Computed values

Compound; Symmetry; Theory; Optical permittivity ε_opt; n; Optical anisotropy Δn; Electronic zero-frequency reflectivity R(0); Clamped-ion polarisability [Å³ per formula unit]
SrCa₈Sb₆; R3̄; HSE; 7.40; 2.72; 0.118; 0.214; 83.7